When a dilute Pb impurity in orthorhombic HfZr2N (space group Cmc21) is calculated with DFT-r2SCAN, the enthalpy of dissolution per Pb atom is 0.49 eV, the enthalpy of solution of Pb at saturation is 1.45 eV and the Pb solute misfit volume ΔV is 1.2 Å3.
When a dilute Pb impurity in orthorhombic ordered TiGe1.5Si0.5 (space group Pmma) is calculated with DFT-r2SCAN, the enthalpy of dissolution per Pb atom is 1.72 eV, the enthalpy of solution of Pb at saturation is 1.72 eV and the Pb solute misfit volume ΔV is 14.4 Å3.
We ran DFT-r2SCAN on a dilute Pb impurity in orthorhombic CuSi (space group Immm) and found that its enthalpy of dissolution per Pb atom is 1.52 eV, its enthalpy of solution of Pb at saturation is 1.52 eV and its Pb solute misfit volume ΔV is 15.0 Å3.
When a dilute Pb impurity in Ti5Al2C3 MAX phase is calculated with DFT-r2SCAN, the enthalpy of dissolution per Pb atom is -0.68 eV, the enthalpy of solution of Pb at saturation is -0.34 eV and the Pb solute misfit volume ΔV is 4.7 Å3.
When a dilute Pb impurity in trigonal Co2AlSi2 (space group P-3m1) is calculated with DFT-r2SCAN, the enthalpy of dissolution per Pb atom is 3.04 eV, the enthalpy of solution of Pb at saturation is 3.04 eV and the Pb solute misfit volume ΔV is 13.5 Å3.
When a dilute Pb impurity in triclinic Ni7PtSi8 (space group P-1) is calculated with DFT-r2SCAN, the enthalpy of dissolution per Pb atom is 1.90 eV, the enthalpy of solution of Pb at saturation is 1.90 eV and the Pb solute misfit volume ΔV is 11.8 Å3.
When a dilute Pb impurity in B2 TiFe is calculated with DFT-r2SCAN, the enthalpy of dissolution per Pb atom is 2.14 eV, the enthalpy of solution of Pb at saturation is 2.14 eV, the Pb solute misfit volume ΔV is 6.7 Å3 and the binding energy between a vacancy and a solute Pb atom is 0.52 eV.
When a dilute Pb impurity in tetragonal CoIr8 (space group I4/mmm) is calculated with DFT-r2SCAN, the enthalpy of dissolution per Pb atom is 2.01 eV, the enthalpy of solution of Pb at saturation is 2.01 eV and the Pb solute misfit volume ΔV is 8.0 Å3.
When a dilute Pb impurity in cubic Co21Al2B6 (space group Fm-3m) is calculated with DFT-r2SCAN, the enthalpy of dissolution per Pb atom is 1.58 eV, the enthalpy of solution of Pb at saturation is 1.58 eV and the Pb solute misfit volume ΔV is 8.1 Å3.
We ran DFT-r2SCAN on a dilute Pb impurity in monoclinic Rh7Ir3 (space group C2/m) and found that its enthalpy of dissolution per Pb atom is 0.52 eV, its enthalpy of solution of Pb at saturation is 0.82 eV and its Pb solute misfit volume ΔV is 7.4 Å3.